Calculated properties

At the HSE level, Zr8TeSe2S (Cm) (1 + 1 superlattice) shows a formation energy from the elements of -0.98 eV/atom.

At the HSE level, Pt3PdCoNiSi6 (Pm) shows a formation energy from the elements of -0.59 eV/atom.